Simulation summary

At the PBE+D3(BJ) level, zinc-blende LiI [F-43m, No. 216] (remark: doubtful: it includes the strain energy of another functional's geometry) shows an energy relative to the rock-salt phase of 31.64 meV per atom. According to MACE-MPA-0 (machine-learned potential), AgCl [P63mc, No. 186] has an energy relative to the rock-salt phase of -25.28 meV per atom.